First-principles data

We ran DFT-HSE06 on Mn2 Pd1 Pt1 Te8 in C2/m and found that its computed band gap is 0.00 eV.

We ran PBEsol+DMFT on P_As (site 2 of 3) in As4 Ca2 Ni3 Ti1 in C222 (sublattice concentration 1/12) and found that its largest lasting moment of a d shell in the paramagnet is 0.256 μB and its largest instantaneous moment of a d shell is 1.651 μB.

We ran SevenNet-l3i5 (machine-learned potential) on Pd_Ni in Ni1 Ru1 Si2 Sr1 in I-4m2 (sublattice concentration 1/5) and found that its substitution energy is -0.42 eV.

When Mn_Cu in Cu1 Fe3 Rh4 in P4/mmm (sublattice concentration 1/4) is calculated with DFT-PBEsol, the density of states within about 0.4 eV of the Fermi level is 0.913 states/eV per atom, the spin polarisation near the Fermi level is -9.90 %, the net spin moment of the cell is 56.14 μB and the largest spin moment on one atom is 3.393 μB.

We ran DFT (LDA) on a Mg1 Rh2 Zn2(100) slab in P4/mbm (thickness t = 6.9 Å) and found that its work function is 4.63 eV.

We ran PBEsol+DMFT on an ordered Hf0.8Ti0.2N(110) slab in I4/m (thickness t = 5.0 Å) and found that its largest lasting moment of a d shell in the paramagnet is 0.113 μB, its largest instantaneous moment of a d shell is 1.439 μB and its mass enhancement of the quasiparticles is 1.045.

When AgBC4N4 in P-43m is calculated with DFT-PBEsol, the onset of strong absorption (10 per μm) is 4.181 eV, the reflectance at 589 nm is 8.017 %, the refractive index at 589 nm is 1.790, the extinction coefficient at 589 nm is 0.000, the refractive index at 193 nm is 2.067 and the extinction coefficient at 193 nm is 0.126.

When Sr_Ca× (site 2 of 2) in Ca2 Se4 Sr1 Y1 in P2/m (32-atom simulation cell, with respect to the elemental phases) is calculated with rev-vdW-DF2, the formation energy is 0.21 eV.

When a Mo1 O6 V2(001) slab in P42/mnm (thickness t = 4.1 Å) is calculated with HSEsol, the computed band gap is 0.00 eV.

When V_Ir× (next to 3 Bi and 6 Y) in Bi1 Ir1 Y1 in P31m (cell size N_atoms = 27) is calculated with DFT-HSE06, the density of states within about 0.4 eV of the Fermi level is 0.333 states/eV per atom.

We ran WC on Cu3 Fe2 Ni3 in Cmmm (remark: doubtful: it includes the strain energy of another functional's geometry) and found that its formation energy is 0.07 eV/atom.

When Ge substituting for Li in ferroelectric LiNbO3 in R3c (1 in 8) is calculated with r²SCAN+rVV10, the substitution energy is 5.09 eV.

We ran DFT-PBEsol on ordered GdPd2Si0.5Ge1.5 in Amm2 and found that its energy of mixing from GdPd2Si2 and GdPd2Ge2 in the I4/mmm structure is -1.428 meV/atom, its Poisson's ratio (Hill average) is 0.344, its longitudinal speed of sound in a polycrystal is 4.478 km/s, its transverse speed of sound in a polycrystal is 2.186 km/s and its elastic Debye temperature is 280.6 K.

When Nb_Zr (site 1 of 2) in Mo1 Ru2 Si3 Zr3 in Cm (sublattice concentration 1/9) is calculated with DFT-r2SCAN, the density of states within about 0.4 eV of the Fermi level is 0.362 states/eV per atom.

We ran DFT-HSE06 on Au_Zn in ilmenite-type ZnGeO3 (sublattice concentration 1/8) and found that its computed gap between filled and empty levels is 1.549 eV, its net spin moment of the cell is 1 μB and its largest spin moment on one atom is 0.608 μB.

When Ag8 As1 in I4/mmm is calculated with DFT-HSE06, the density of states within about 0.2 eV of the Fermi level is 0.246 states/eV per atom.

We ran DFT-r2SCAN on CaHgO2 in P63/mmc and found that its lattice constant a is 3.575 Å and its lattice constant c is 12.46 Å.

We ran mBEEF on Ge1 Ni3 Se4 in I-42m and found that its density of states within about 0.4 eV of the Fermi level is 0.776 states/eV per atom.

We ran HSE12s+SOC on Ge_C (site 3 of 3) in C4 O3 Zr8 in C2/m (sublattice concentration 1/8) and found that its density of states within about 0.4 eV of the Fermi level is 0.294 states/eV per atom.

When Cr6 Ge4 Mo1 V5 in C2 is calculated with DFT-PBEsol, the density of states within about 0.4 eV of the Fermi level is 0.589 states/eV per atom and the energy of mixing from Cr3Mo3Ge2 and V3Cr3Ge2 in the R32 structure is -2.808 meV/atom.

When W_Pt in A15 Nb3Pt (sublattice concentration 1/8) is calculated with r²SCAN+SOC, the density of states within about 0.4 eV of the Fermi level is 0.916 states/eV per atom.

When As3 Mg1 Rh6 Si1 in P-6m2 is calculated with HSE03, the density of states within about 0.4 eV of the Fermi level is 0.353 states/eV per atom.

We ran MS1 on As_Se (site 2 of 4) in ordered In0.375Ga0.625Se0.5S0.5 in P3m1 (sublattice concentration 1/12) (remark: doubtful: the moment doesn't fit the electron count, so bands are partly filled on this k-mesh) and found that its net spin moment of the cell is 0.622 μB and its largest spin moment on one atom is 0.165 μB.

When Zn_Sb× in Sb3 Sr1 Zn3 in R-3 (cell size N_atoms = 28) is calculated with DFT-PBEsol, the density of states within about 0.4 eV of the Fermi level is 0.305 states/eV per atom.